La3IrAu2 (C2/m), 193Ir Mössbauer spectrum
functional: DFT-r2SCAN
ΔEQ(Ir): -0.96 mm/s
principal EFG component Vzz at the Ir site: -6.18 ×10²¹ V/m²
electric field gradient asymmetry η at the iridium nucleus: 0.13

SrMg9Ir2 (I41/amd), 193Ir Mössbauer spectrum
functional: DFT-r2SCAN
ΔEQ(Ir): -1.10 mm/s
principal EFG component Vzz at the Ir site: -6.57 ×10²¹ V/m²
electric field gradient asymmetry η at the iridium nucleus: 0.72

AuAsTe2 (P4/mmm), 197Au Mössbauer spectrum
functional: r2SCAN+rVV10
ΔEQ(Au): 0.12 mm/s

Ca2Ir2Al (C2/c), 193Ir Mössbauer spectrum
functional: DFT-r2SCAN
ΔEQ(Ir): -5.14 mm/s
principal EFG component Vzz at the Ir site: -33.0 ×10²¹ V/m²
electric field gradient asymmetry η at the iridium nucleus: 0.24

6H-Ba3ZnIr2O9, 193Ir Mössbauer spectrum
functional: DFT-r2SCAN
ΔEQ(Ir): 3.18 mm/s
principal EFG component Vzz at the Ir site: 20.6 ×10²¹ V/m²
electric field gradient asymmetry η at the iridium nucleus: 0.02

Mn2Ni9Ir (P4/mmm), 193Ir Mössbauer spectrum
functional: DFT-r2SCAN
ΔEQ(Ir): -0.07 mm/s

SrMgAuGa2 (Imm2), 197Au Mössbauer spectrum
functional: DFT-r2SCAN
ΔEQ(Au): 1.91 mm/s
principal EFG component Vzz at the Au site: 17.6 ×10²¹ V/m²
electric field gradient asymmetry η at the gold nucleus: 0.35

CaMgIr (Pnma), 193Ir Mössbauer spectrum
functional: DFT-r2SCAN
ΔEQ(Ir): -1.39 mm/s
principal EFG component Vzz at the Ir site: -9.03 ×10²¹ V/m²
electric field gradient asymmetry η at the iridium nucleus: 0.03

La4IrPtAg2 (P2/m), 193Ir Mössbauer spectrum
functional: DFT-r2SCAN
ΔEQ(Ir): -0.96 mm/s
principal EFG component Vzz at the Ir site: -6.01 ×10²¹ V/m²
electric field gradient asymmetry η at the iridium nucleus: 0.49

LaIrPdSb2 (P4/nmm), 193Ir Mössbauer spectrum
functional: DFT-r2SCAN
ΔEQ(Ir): -1.38 mm/s
principal EFG component Vzz at the Ir site: -8.96 ×10²¹ V/m²
electric field gradient asymmetry η at the iridium nucleus: 0.00

SrIr3B2 (P6/mmm), 193Ir Mössbauer spectrum
functional: DFT-r2SCAN
ΔEQ(Ir): 1.30 mm/s
principal EFG component Vzz at the Ir site: 8.26 ×10²¹ V/m²
electric field gradient asymmetry η at the iridium nucleus: 0.34

Nb4Rh5Ir (P-1), 193Ir Mössbauer spectrum
functional: DFT-r2SCAN
ΔEQ(Ir): -0.78 mm/s
principal EFG component Vzz at the Ir site: -4.57 ×10²¹ V/m²
electric field gradient asymmetry η at the iridium nucleus: 0.81

BiAuSeS (R3m), 197Au Mössbauer spectrum
functional: r2SCAN+rVV10
ΔEQ(Au): -4.71 mm/s
principal EFG component Vzz at the Au site: -44.4 ×10²¹ V/m²
electric field gradient asymmetry η at the gold nucleus: 0.00

KTl2AuO2 (Pnnm), 197Au Mössbauer spectrum
functional: r2SCAN+rVV10
ΔEQ(Au): -5.09 mm/s
principal EFG component Vzz at the Au site: -47.8 ×10²¹ V/m²
electric field gradient asymmetry η at the gold nucleus: 0.16

GaIrSe3 (P21/m), 193Ir Mössbauer spectrum
functional: r2SCAN+rVV10
ΔEQ(Ir): 2.10 mm/s
principal EFG component Vzz at the Ir site: 12.2 ×10²¹ V/m²
electric field gradient asymmetry η at the iridium nucleus: 0.87

YFeIr (Imma), 193Ir Mössbauer spectrum
functional: DFT-r2SCAN
ΔEQ(Ir): -3.95 mm/s
principal EFG component Vzz at the Ir site: -25.0 ×10²¹ V/m²
electric field gradient asymmetry η at the iridium nucleus: 0.39

SrMnIrP2 (I-4m2), 193Ir Mössbauer spectrum
functional: DFT-r2SCAN
ΔEQ(Ir): 2.53 mm/s
principal EFG component Vzz at the Ir site: 16.4 ×10²¹ V/m²
electric field gradient asymmetry η at the iridium nucleus: 0.00

K2AuTaSe4 (Fddd), 197Au Mössbauer spectrum
functional: r2SCAN+rVV10
ΔEQ(Au): -1.43 mm/s
principal EFG component Vzz at the Au site: -13.4 ×10²¹ V/m²
electric field gradient asymmetry η at the gold nucleus: 0.12

BaAuGa2Ge (I4mm), 197Au Mössbauer spectrum
functional: DFT-r2SCAN
ΔEQ(Au): -0.58 mm/s
principal EFG component Vzz at the Au site: -5.48 ×10²¹ V/m²
electric field gradient asymmetry η at the gold nucleus: 0.00

Sr2IrGa (R3m), 193Ir Mössbauer spectrum
functional: r2SCAN+rVV10
ΔEQ(Ir): 2.32 mm/s
principal EFG component Vzz at the Ir site: 15.0 ×10²¹ V/m²
electric field gradient asymmetry η at the iridium nucleus: 0.00

Ca2Au2In (P4/mbm), 197Au Mössbauer spectrum
functional: DFT-r2SCAN
ΔEQ(Au): 2.67 mm/s
principal EFG component Vzz at the Au site: 24.8 ×10²¹ V/m²
electric field gradient asymmetry η at the gold nucleus: 0.30

IrPd2Al8 (C2/m), 193Ir Mössbauer spectrum
functional: DFT-r2SCAN
ΔEQ(Ir): 3.38 mm/s
principal EFG component Vzz at the Ir site: 19.8 ×10²¹ V/m²
electric field gradient asymmetry η at the iridium nucleus: 0.83

Co2RhIr (I-4m2), 193Ir Mössbauer spectrum
functional: DFT-r2SCAN
ΔEQ(Ir): -0.36 mm/s
principal EFG component Vzz at the Ir site: -2.34 ×10²¹ V/m²
electric field gradient asymmetry η at the iridium nucleus: 0.00

ZrIr3 (P63/mmc), 193Ir Mössbauer spectrum
functional: DFT-r2SCAN
ΔEQ(Ir): 1.17 mm/s
principal EFG component Vzz at the Ir site: 7.55 ×10²¹ V/m²
electric field gradient asymmetry η at the iridium nucleus: 0.15